Cu on the Mo site in 2H-molybdenum(IV) telluride was studied in r2SCAN+rVV10, where its Bader charge of the Cu atom (defect charge -2) equals 0.11 e.